Computed values

Ag$_{2}$SrS$_{2}$ (#164) was studied in RPA@r2SCAN, where its E$_{form}$ equals -1.1 eV atom⁻¹. Within r²SCAN, TiPtNiZn (I-4m2) (-0.75% uniaxial strain along [100]) is found to have a mean Fermi velocity ⟨v$_{F}$⟩ of 1.877 10⁵ m/s, a strain energy E$_{s}$ of 0.159 meV atom⁻¹ and a uniaxial stress σ (positive in tension) of -0.537 GPa. Within r2SCAN0, Ge$_{3}$Si (#51) ((010) in-plane biaxial strain of -3%) (remark: doubtful) is found to have a theoretical smallest direct gap of 1.400 eV. Within HSE03, CsAgAsCl6 (C2) (+1% uniaxial strain along [001]) (remark: without LO-TO splitting) is found to have a top zone-centre optical mode of 321 1/cm. AlGaP$_{2}$ (#160) was studied in PBEsol, where its volume equals 20 Å³/atom. Within r²SCAN, wolframite-type ScTaO4 (P2/c) (+2% uniaxial strain along [100]) is found to have a largest Sc–ligand distance in the first coordination shell of 2.186 Å and a mean ε$_{trans}$ of -0.782 %. Zn$_{2}$CdBe$_{2}$Te$_{5}$ (#119) was studied in PET-MAD-S 1.6 (machine-learned potential), where its E$_{form}$ equals -0.5 eV atom⁻¹. Within r²SCAN, Ag4Pt2GaGe (P-6m2) is found to have a D(E) averaged from about 0.2 eV below to about 0.2 eV above E$_{F}$ of 0.410 states/eV per atom.